First-principles data

At the DFT (r2SCAN) level, a titanium vacancy defect (v_Ti) in anatase TiO2 (N↑ − N↓ equivalent to 1 μB at q = -3 and 0 μB at q = -4) (remark: one charge is never the lowest (negative U); this method missed its lab check) shows a transition level above valence band (-3/-4) of 0.42 eV and a transition level below conduction band (-3/-4) of 2.10 eV.
According to dielectric-dependent range-separated hybrid r²SCAN, Si_Se in free-standing monolayer GaSe (remark: such values missed their lab check) has a transition level above valence band (+1/0) of 0.51 eV, a transition level below conduction band (+1/0) of 3.23 eV, a transition level relative to the vacuum level (+1/0) of -6.28 eV, a transition level above valence band (0/-1) of 2.32 eV, a transition level below conduction band (0/-1) of 1.42 eV and a transition level relative to the vacuum level (0/-1) of -4.48 eV.
According to hybrid DFT (HSE06), Al on Zr's site next to F on O's site in HfZrO4 in Pc (an ordered alloy, in its lowest form at each charge) (remark: not checked against measurements) has a transition level above valence band (0/-1) of 5.41 eV, a pressure coefficient of the transition level's height above the valence band (0/-1) of 12 meV/GPa and a pressure coefficient of the transition level's depth below the conduction band (0/-1) of -1 meV/GPa.
At the hybrid DFT (HSE06) level, K on B's site in zinc-blende BP in F-43m (remark: not converged with the cell's size) shows a transition level above valence band (+1/0) of 0.79 eV, a transition level below conduction band (+1/0) of 1.17 eV, a transition level above valence band (0/-1) of 1.13 eV, a transition level below conduction band (0/-1) of 0.83 eV, a transition level above valence band (-1/-2) of 1.65 eV and a transition level below conduction band (-1/-2) of 0.31 eV.
According to hybrid DFT (HSE06), the vacancy-indium pair (v_Ga–In_Ga) in wurtzite GaN (net magnetization 2 μB (q = -1), 1 μB (q = -2), metastable geometry for q = -2) has a transition level above valence band (-1/-2) of 1.87 eV and a transition level below conduction band (-1/-2) of 1.34 eV.
At the hybrid DFT (HSE06) level, palladium adatom on free-standing single-layer 1T-ZrSe2 (remark: depends on the cell's size; the defect holds the carrier little better than the perfect sheet does; the carrier is lower when delocalised; one charge is never the lowest in HSE06 (negative U); such values missed their lab check) shows a transition level above valence band (+1/0) of -0.39 eV, a transition level below conduction band (+1/0) of 1.60 eV and a transition level relative to the vacuum level (+1/0) of -6.57 eV.
According to HSE06 on r²SCAN geometries, an added Pt atom in a-Al2O3 (lowest-energy site per supercell, averaged over supercells) (remark: not checked against measurements; a learned potential made the glass; charge or spin leaves the guest in some cells; an electronic state is unsure) has a transition level above valence band (+4/+3) of 0.04 eV.
At the DD-RSH-CAM level, a substitutional palladium impurity at the titanium site (Pd_Ti) in rhombohedral BaTiO3 (remark: less sure for a partly filled d or f shell; a lower state may be missing) shows a transition level above valence band (-2/-3) of 3.97 eV and a transition level below conduction band (-2/-3) of 1.22 eV.
At the DD-RSH-CAM level, a substitutional zirconium impurity at the indium site (Zr_In) in InAlP2 in P-4m2, tetragonal (remark: less sure for a partly filled d or f shell; a lower state may be missing; this method missed its lab check) shows a transition level above valence band (+1/0) of 1.55 eV and a transition level below conduction band (+1/0) of 0.83 eV.
At the hybrid DFT (HSE06) level, Ce on Al's site in MgAl2O4 spinel in Fd-3m (remark: less sure for a partly filled d or f shell; a charge may not be stable; the host's gap may be too narrow; not checked against measurements) shows a transition level above valence band (0/-1) of 7.09 eV and a transition level below conduction band (0/-1) of 0.09 eV.
According to G₀W₀@r²SCAN + r²SCAN relaxation energies, a substitutional silver impurity at the aluminum site (Ag_Al) in YAl3N4 in Cm, monoclinic (chemically ordered alloy, 2a site, 4 N neighbors, mean bond length 1.96 Å) (remark: less sure for a partly filled d or f shell; a charge may not be stable; an unsure finite-size correction; the carriers may be the host's own; the host's gap may be too narrow; not converged with the cell's size; not checked against measurements) has a transition level above valence band (+4/+3) of 0.12 eV.
According to HISS, the phosphorus-boron pair (P_Si–B_Si) in low quartz (SiO2) (net magnetization 1 μB (q = +1), 0 μB (q = 0), metastable geometry for q = 0) (remark: this method missed its lab check) has a transition level above valence band (+1/0) of 1.28 eV and a transition level below conduction band (+1/0) of 7.69 eV.
At the DD-RSH-CAM level, Pt on Mg's site in MgZn3Se4 in P-43m (an ordered alloy) (remark: spin-orbit coupling matters here, and is left out; less sure for a partly filled d or f shell; a charge may not be stable) shows a transition level above valence band (+2/+1) of 0.00 eV, a transition level below conduction band (+2/+1) of 3.37 eV, a transition level above valence band (-1/-2) of 3.08 eV and a transition level below conduction band (-1/-2) of 0.29 eV.
At the r²SCAN with HSE06 band edges level, Mo on Al's site in InAl3P4 in P-43m (an ordered alloy) (remark: less sure for a partly filled d or f shell; a charge may not be stable; the host's gap may be too narrow) shows a transition level above valence band (+2/+1) of 0.10 eV and a transition level below conduction band (+2/+1) of 2.30 eV.
At the hybrid DFT (HSE06) level, the silicon-arsenic pair (Si_i–As_Si) in diamond cubic Si (net magnetization 1 μB (q = +2), 0 μB (q = +1), metastable geometry for q = +1) (remark: one charge is never the lowest (negative U); it has rearranged away from the named sites; the pair isn't bound at some charges) shows a transition level above valence band (+2/+1) of 0.39 eV and a transition level below conduction band (+2/+1) of 0.75 eV.
According to DD-PBE0 on r²SCAN geometries, an interstitial Mo atom in amorphous hydrogenated silicon nitride, a-SiN:H, containing 20 at.% H (lowest-energy site per supercell, averaged over supercells) (remark: not checked against measurements; the glass is a bond-switching model; the guest binds to a flaw of the glass in some cells) has a transition level above valence band (+3/+1) of 1.75 eV.
At the hybrid DFT (HSE06) level, F on As's site in Al4Sb3As in P-43m (an ordered alloy) (remark: a charge may not be stable; spin-orbit coupling matters here, and is left out) shows a transition level above valence band (0/-2) of 1.20 eV and a transition level below conduction band (0/-2) of 0.22 eV.
At the hybrid DFT (HSE06) level, an indium interstitial (In_i) in zinc blende InP (N↑ − N↓ equivalent to 1 μB at q = +2 and 0 μB at q = +1) shows a transition level above valence band (+2/+1) of 0.84 eV and a transition level below conduction band (+2/+1) of 0.51 eV.
According to DFT (r2SCAN), the vacancy-hafnium pair (v_N–Hf_Si) in β-Si3N4 (most stable configuration of each charge state) (remark: not checked against measurements) has a transition level above valence band (+1/0) of 1.53 eV, a pressure coefficient of the transition level's height above the valence band (+1/0) of 9 meV/GPa and a pressure coefficient of the transition level's depth below the conduction band (+1/0) of 6 meV/GPa.
According to HSEsol, the hydrogen-calcium pair (H_i–Ca_Ga) in monoclinic Ga2O3 (most stable configuration of each charge state) (remark: not checked against measurements) has a transition level above valence band (+1/0) of 0.44 eV, a pressure coefficient of the transition level's height above the valence band (+1/0) of 11 meV/GPa and a pressure coefficient of the transition level's depth below the conduction band (+1/0) of 33 meV/GPa.
At the r²SCAN with HSE06 band edges + a hydrogenic model with r²SCAN's band mass level, a substitutional indium impurity at the magnesium site (In_Mg) in MgZn7Se8 in F-43m, cubic (chemically ordered alloy) (remark: the host's gap may be too narrow; this method missed its lab check) shows a transition level above valence band (+1/0) of 2.47 eV and a transition level below conduction band (+1/0) of 0.02 eV.
At the DD-r²SCAN level, the vacancy-silicon pair (v_As–Si_Al) in B3 AlAs (most stable configuration of each charge state) (remark: the pair may not be bound; not checked against measurements) shows a transition level above valence band (+2/0) of 1.02 eV, a pressure coefficient of the transition level's height above the valence band (+2/0) of -68 meV/GPa and a pressure coefficient of the transition level's depth below the conduction band (+2/0) of 50 meV/GPa.
At the r²SCAN with HSE06 band edges level, a substitutional indium impurity at the lanthanum site (In_La) in hexagonal La2O3 in P-3m1, trigonal (remark: r2SCAN misplaces the host's 4f levels; the host's gap may be too narrow) shows a transition level above valence band (0/-2) of 3.56 eV and a transition level below conduction band (0/-2) of 1.72 eV.
At the DD-r²SCAN level, the vacancy-titanium pair (v_C–Ti_Si) in 4H-SiC (most stable configuration of each charge state) (remark: not checked against measurements) shows a transition level above valence band (+2/+1) of 0.95 eV, a pressure coefficient of the transition level's height above the valence band (+2/+1) of -4 meV/GPa and a pressure coefficient of the transition level's depth below the conduction band (+2/+1) of 7 meV/GPa.
At the hybrid DFT (HSE06) level, argon at an interstitial site (Ar_i) in GaAl7N8 in Cm, monoclinic (chemically ordered alloy) (remark: the carriers may be the host's own; a lower state may be missing; the guest may have taken a host atom's site; the host's gap may be too narrow; this method missed its lab check) shows a transition level above valence band (+3/+2) of 0.90 eV and a transition level below conduction band (+3/+2) of 4.33 eV.
According to hybrid DFT (HSE06), a substitutional sodium impurity at the magnesium site (Na_Mg) in MgZnSe2 in P-4m2, tetragonal (chemically ordered alloy) (remark: the host's gap may be too narrow; not checked against measurements) has a transition level above valence band (+1/-1) of 0.50 eV and a transition level below conduction band (+1/-1) of 2.44 eV.
At the r²SCAN with HSE06 band edges level, manganese at an interstitial site (Mn_i) in cubic SrTiO3 (remark: not converged with the cell's size; a lower state may be missing; a charge may not be stable; less sure for a partly filled d or f shell; the carriers may be the host's own; the host's gap is unsure) shows a transition level above valence band (+5/+4) of 0.29 eV and a transition level below conduction band (+5/+4) of 3.04 eV.
At the hybrid DFT (HSE06) level, N on O's site next to N on O's site in monoclinic HfO2 in P21/c (on the O site with 3 Hf neighbours at a mean 2.08 Å and the O site with 3 Hf neighbours at a mean 2.08 Å, net spin 0 μB at charge 0 and 1 μB at charge -1, in a metastable form at charge -1) (remark: it has rearranged away from the named sites; one charge is never the lowest (negative U)) shows a transition level above valence band (0/-1) of 4.97 eV and a transition level below conduction band (0/-1) of 0.75 eV.
According to DFT (r2SCAN), the N_O defect in melt-quenched amorphous InGaZnO4 (quench rate: 270 K/ps) (former O site (originally 2 × Ga at 1.87/1.92 Å, 1 × In at 2.18 Å, 1 × Zn at 2.22 Å)) (remark: a learned potential made the glass; not checked against measurements, and a related check on crystals missed; one site in one model; may include the glass's own relaxation; includes a lasting rearrangement of the glass) has a transition level above valence band (+1/-1) of 0.60 eV.
According to HSE06 on r²SCAN geometries, an added Rh atom in a-TiO2 (lowest-energy site per supercell, averaged over supercells) (remark: not checked against measurements; a learned potential made the glass) has a transition level above valence band (+3/+2) of 2.72 eV and a transition level above valence band (+2/+1) of 2.75 eV.
At the DD-r²SCAN level, a substitutional carbon impurity at the aluminum site (C_Al) in wurtzite AlN (N↑ − N↓ equivalent to 0 μB at q = +1 and 1 μB at q = 0) shows a transition level above valence band (+1/0) of 4.19 eV and a transition level below conduction band (+1/0) of 2.46 eV.
According to DFT (r2SCAN), a substitutional palladium impurity at the zirconium site (Pd_Zr) in monoclinic ZrO2 in P21/c, monoclinic (N↑ − N↓ equivalent to 0 μB at q = -2 and 1 μB at q = -3) (remark: this method missed its lab check) has a transition level above valence band (-2/-3) of 3.50 eV and a transition level below conduction band (-2/-3) of 0.66 eV.